Calculations on orthorhombic In4Pd2Y5 in Pbam (r2SCAN-optimized geometry with lattice parameters c < a < b) with LAK + Boltzmann transport with a constant relaxation time (remark: the same calculation in r2SCAN missed its lab check on Hall coefficients for a constant mean free path; a component's sign depends on the scattering that is assumed; so anisotropic that a polycrystal's value can lie far from the mean) yield a weak-field ordinary Hall coefficient at 295 K with the magnetic field along the a axis of -3.79 ×10⁻¹⁰ m³/C, a 295 K ordinary Hall coeff. (low field, B along b, − for electrons, + for holes) of 2.29 ×10⁻¹⁰ m³/C, an ordinary weak-field Hall coefficient at 295 K with the field along the c axis (negative for electron-like carriers) of 0.832 ×10⁻¹⁰ m³/C and a directionally averaged low-field Hall coefficient R0 at T = 295 K of -0.220 ×10⁻¹⁰ m³/C. With RPBE, we obtain for the asymmetric 44.4° grain boundary (1 -11 5)/(-1 -1 1) (Σ21) in CsCl-type RhAl (remark: not checked against measurements) a γGB of 1.43 J m-2.